Computed values

Calculations on the (11-20) surface of VCo2Si3 (space group R3m) (3.7 Å film) with LDA yield a mean density of states in a window of roughly ±0.2 eV centred on EF of 0.850 states/eV per atom.